Simulation summary

| crystal | theory | remark | result |
|---|---|---|---|
| a-Al–Y–Si–O–N (19.5 at.% Al, 11.2 at.% Y, 10.8 at.% Si, 40.4 at.% O and 18.1 at.% N) | r²SCAN with HSE06's shift | a learned potential made the glass | theoretical optical band gap (Tauc) 4.510 eV; optical constant n at 633 nm 1.878 |
| a-Hf–Zr–Y–O (20.6 at.% Hf, 10.8 at.% Zr, 2.4 at.% Y and 66.3 at.% O) | r²SCAN with HSE06's shift | a learned potential made the glass | theoretical optical band gap (Tauc) 5.328 eV; optical constant n at 633 nm 2.114 |
| a-Hf–Y–La–Al–O (17.5 at.% Hf, 9.1 at.% Y, 6.6 at.% La, 3.3 at.% Al and 63.5 at.% O) | r²SCAN with HSE06's shift | a learned potential made the glass | theoretical optical band gap (Tauc) 5.474 eV; optical constant n at 633 nm 2.036 |
| amorphous Ge30S39Se31 | r²SCAN with HSE06's shift | a learned potential made the glass; this method failed a lab check: Tauc gap, between like materials | theoretical optical band gap (Tauc) 1.715 eV |
| a-Sn–Al–Ge–O (19.6 at.% Sn, 13.5 at.% Al, 2.5 at.% Ge and 64.4 at.% O) | r²SCAN with HSE06's shift | a learned potential made the glass | theoretical optical band gap (Tauc) 2.885 eV; optical constant n at 633 nm 1.932 |
| a-La–Si–O–N (33.6 at.% La, 8.4 at.% Si, 39.4 at.% O and 18.6 at.% N) | r²SCAN with HSE06's shift | a learned potential made the glass | theoretical optical band gap (Tauc) 3.279 eV; optical constant n at 633 nm 2.223 |
| a-GeAsTe (atomic ratio Ge:As:Te = 27:43:30) | r²SCAN with HSE06's shift | a learned potential made the glass; this method failed a lab check: Tauc gap, between like materials | theoretical optical band gap (Tauc) 0.563 eV |
| amorphous B67Si18Li15 oxide | r²SCAN with HSE06's shift | a learned potential made the glass | theoretical optical band gap (Tauc) 7.533 eV; optical constant n at 633 nm 1.491 |
| a-Ta–Nb–O (25.4 at.% Ta, 3.1 at.% Nb and 71.4 at.% O) | r²SCAN with HSE06's shift | a learned potential made the glass | theoretical optical band gap (Tauc) 4.507 eV; optical constant n at 633 nm 2.105 |
| a-Si–P–O (28.8 at.% Si, 3.9 at.% P and 67.3 at.% O) | r²SCAN with HSE06's shift | a learned potential made the glass | theoretical optical band gap (Tauc) 7.937 eV; optical constant n at 633 nm 1.493 |
| amorphous Ge38Sb28Te34 | r²SCAN with HSE06's shift | a learned potential made the glass; this method failed a lab check: Tauc gap, between like materials | theoretical optical band gap (Tauc) 0.304 eV |
| a-GeSbTeSe (atomic ratio Ge:Sb:Te:Se = 6:11:10:73) | r²SCAN with HSE06's shift | a learned potential made the glass; this method failed a lab check: Tauc gap, between like materials | theoretical optical band gap (Tauc) 1.169 eV |
| a-Al–La–O (21.2 at.% Al, 18.8 at.% La and 60 at.% O) | r²SCAN with HSE06's shift | a learned potential made the glass | theoretical optical band gap (Tauc) 5.777 eV; optical constant n at 633 nm 1.868 |
| a-Hf–Y–Ta–O (15.1 at.% Hf, 12.3 at.% Y, 6.8 at.% Ta and 65.8 at.% O) | r²SCAN with HSE06's shift | a learned potential made the glass | theoretical optical band gap (Tauc) 5.199 eV; optical constant n at 633 nm 2.062 |
| a-Hf–Zr–Al–O (16.7 at.% Hf, 9.7 at.% Zr, 8.3 at.% Al and 65.3 at.% O) | r²SCAN with HSE06's shift | a learned potential made the glass | theoretical optical band gap (Tauc) 5.318 eV; optical constant n at 633 nm 2.043 |
| a-SiTeSe (atomic ratio Si:Te:Se = 17:56:27) | r²SCAN with HSE06's shift | a learned potential made the glass; this method failed a lab check: Tauc gap, between like materials | theoretical optical band gap (Tauc) 0.885 eV |
| a-Al–Zr–Si–O (27.3 at.% Al, 6.4 at.% Zr, 4.2 at.% Si and 62.1 at.% O) | r²SCAN with HSE06's shift | a learned potential made the glass | theoretical optical band gap (Tauc) 5.622 eV; optical constant n at 633 nm 1.749 |
| a-B–Na–Si–Ge–O (18.6 at.% B, 8.1 at.% Na, 8.1 at.% Si, 5.7 at.% Ge and 59.5 at.% O) | r²SCAN with HSE06's shift | a learned potential made the glass | theoretical optical band gap (Tauc) 6.052 eV; optical constant n at 633 nm 1.507 |
| a-GeTeS (atomic ratio Ge:Te:S = 38:24:38) | r²SCAN with HSE06's shift | a learned potential made the glass; this method failed a lab check: Tauc gap, between like materials | theoretical optical band gap (Tauc) 0.968 eV |
| a-Si–B–P–Ge–O (18.9 at.% Si, 7.8 at.% B, 5.4 at.% P, 1.7 at.% Ge and 66.3 at.% O) | r²SCAN with HSE06's shift | a learned potential made the glass | theoretical optical band gap (Tauc) 6.784 eV; optical constant n at 633 nm 1.472 |
| a-Si–Al–Mg–O (27.8 at.% Si, 3.9 at.% Al, 3.5 at.% Mg and 64.9 at.% O) | r²SCAN with HSE06's shift | a learned potential made the glass | theoretical optical band gap (Tauc) 6.949 eV; optical constant n at 633 nm 1.502 |
| a-Si–Mg–O (20.3 at.% Si, 19.5 at.% Mg and 60.2 at.% O) | r²SCAN with HSE06's shift | a learned potential made the glass | theoretical optical band gap (Tauc) 5.856 eV; optical constant n at 633 nm 1.592 |
| amorphous Zr90Al10 oxynitride with 35% N | r²SCAN with HSE06's shift | a learned potential made the glass | theoretical optical band gap (Tauc) 3.239 eV; optical constant n at 633 nm 2.453 |
| amorphous Hf52Si48 oxide | r²SCAN with HSE06's shift | a learned potential made the glass | theoretical optical band gap (Tauc) 5.894 eV; optical constant n at 633 nm 1.769 |